| compound | space group | case | theory | E$_{surf}$ [J/m²] |
|---|---|---|---|---|
| O$_{13}$PbSi$_{3}$Y$_{4}$ | P6$_{3}$ | (11$\bar{2}$2) face | DFT-r2SCAN | 1.42 |
| Bi$_{3}$I$_{6}$Te$_{2}$Tl | R$\bar{3}$m | (01$\bar{1}$2) face | r2SCAN+rVV10 | 0.24 |
| AlCoFe$_{4}$Si$_{4}$ | R3m | (11$\bar{2}$0) face | DFT-r2SCAN | 1.83 |
| Lu2CN | P4/mmm | (001) surface | DFT-r2SCAN | 1.40 |